transition-state theory on r2SCAN+rVV10 gives the reaction O-Si(nPr)(OMe)2* + H2O → O-Si(OH)(OMe)2* + C3H8 (co-reactant's ligand exchange; following O-H* + Si(nPr)(OMe)3 → O-Si(nPr)(OMe)2* + MeOH; the grafted Si is bonded to one O of the surface) on α-cristobalite SiO<sub>2</sub>(101) with single silanols (one OH per surface Si) at 4.9 per nm² (1.63 nm² cell) (remark: this method missed its lab check on barriers; a higher saddle may lie on the way) a log10 r (r in s⁻¹ per free site), from the gas phase at 1 Torr and 100 °C of -20.1, a log10 r (r in s⁻¹ per free site), from the gas phase at 1 Torr and 200 °C of -15.5, a log10 r (r in s⁻¹ per free site), from the gas phase at 1 Torr and 300 °C of -12.4, a log10 r (r in s⁻¹ per free site), from the gas phase at 1 Torr and 400 °C of -10.2, a log10(k/s⁻¹) from the adsorbed state at 100 °C of -17.0 and a log10(k/s⁻¹) from the adsorbed state at 200 °C of -10.8.
LAK on r2SCAN geometries predicts that an O atom (bonded to 1 In and 3 Zn; 2.53 Å from the defect) at an O vacancy holding one H (charge -1; as H on metal; the missing O was bonded to 2 In, 1 Ga and 1 Zn; nearest metals In at 2.1 Å, Ga at 2.1 Å, Zn at 2.2 Å, In at 2.3 Å and Zn at 3.3 Å) in amorphous InGaZnO4 (remark: such values missed their lab check; a learned potential made the glass; it may ionize in a larger cell; metals trap two of the electrons, and in HSE06 such forms are almost never as stable as charge +1) has a ¹⁷O quadrupole coupling constant (C_Q) of -1.87 MHz.